First-principles data

## SnPbS2 [P4/mmm], (110) surface, 8.7 Å film
PBEsol results
mean distance to the closest neighbouring atom: 2.801 Å
film thickness measured between the outermost atomic centers: 5.690 Å
smallest interatomic separation: 2.752 Å

## ruthenium nickel silicide (RuNiSi₂) [P2₁, no. 4], (100)-oriented surface, 13.7 Å thin film
r²SCAN results
mean distance to the closest neighbouring atom: 2.342 Å
film thickness measured between the outermost atomic centers: 12.58 Å
smallest interatomic separation: 2.298 Å

## delafossite LaCuO₂ (11-20) surface [R-3m, no. 166], 3.9 Å thin film
PBE results
mean distance to the closest neighbouring atom: 1.911 Å
film thickness measured between the outermost atomic centers: 1.790 Å
smallest interatomic separation: 1.798 Å

## ordered Cd₀.₅Hg₀.₅S (11-20) surface [R3m, no. 160], 6.3 Å thin film
PBE results
mean distance to the closest neighbouring atom: 2.504 Å
film thickness measured between the outermost atomic centers: 4.513 Å
smallest interatomic separation: 2.469 Å

## orthorhombic ruthenium diboride (100) surface, 7.1 Å thin film
r²SCAN results
mean distance to the closest neighbouring atom: 1.883 Å
film thickness measured between the outermost atomic centers: 5.577 Å
smallest interatomic separation: 1.713 Å

## PbSnSeTe (11-20) surface [R3m, no. 160], 4.4 Å thin film
PBEsol results
mean distance to the closest neighbouring atom: 2.809 Å
film thickness measured between the outermost atomic centers: 2.209 Å
smallest interatomic separation: 2.728 Å

## ordered Cd₀.₅Zn₀.₅Te (11-20) surface [P3m1, no. 156], 9.0 Å thin film
PBE results
mean distance to the closest neighbouring atom: 2.686 Å
film thickness measured between the outermost atomic centers: 7.496 Å
smallest interatomic separation: 2.610 Å

## zinc monoxide (ZnO), thin (110)-oriented layer, t ≈ 10 Å, outermost Zn atoms replaced with Cd
PBE results
mean distance to the closest neighbouring atom: 2.013 Å
height difference Δz between the highest and lowest atoms: 8.616 Å
minimum distance d_min from a substitution site to any atom in the rest of the slab: 2.132 Å

## lead tin telluride (PbSnTe₃) [R3m, no. 160], (11-20)-oriented surface, 8.7 Å thin film
PBE results
mean distance to the closest neighbouring atom: 2.914 Å
film thickness measured between the outermost atomic centers: 7.125 Å
smallest interatomic separation: 2.803 Å

## manganese rhodium phosphide (MnRhP₄) [P2/m, no. 10], (110)-oriented surface, 4.8 Å thin film
LDA results
remark: doubtful
mean distance to the closest neighbouring atom: 2.210 Å
film thickness measured between the outermost atomic centers: 2.709 Å
smallest interatomic separation: 2.179 Å

## Mg4PdZn [C2/m], (100) surface, 15.1 Å film
PBE results
mean distance to the closest neighbouring atom: 2.769 Å
film thickness measured between the outermost atomic centers: 13.18 Å
smallest interatomic separation: 2.739 Å

## HgGeSe₂ (100) surface [Pmn2₁, no. 31], 9.8 Å thin film
PBEsol results
mean distance to the closest neighbouring atom: 2.443 Å
film thickness measured between the outermost atomic centers: 8.842 Å
smallest interatomic separation: 2.287 Å